Computed values

With rMS-RPBEl, we obtain for the (101) surface of YGeS (P4/nmm) (10.3 Å film) (remark: doubtful) an electronic density of states near the Fermi level (within about 0.2 eV) of 0.205 states/eV per atom.

Calculations on monoclinic Ca$_{2}$O$_{2}$Cl$_{3}$ (C2/m) with r2SCAN meta-GGA yield an electronic density of states near the Fermi level (within about 0.2 eV) of 0.632 states/eV per atom.

With HSEsol, we obtain for tetragonal BaLa$_{4}$ (I4/mmm) an electronic density of states near the Fermi level (within about 0.2 eV) of 1.221 states/eV per atom.

Calculations on rhombohedral HfTaVC$_{2}$ (R3m) with vdW-DF3-opt1 yield an electronic density of states near the Fermi level (within about 0.2 eV) of 0.466 states/eV per atom.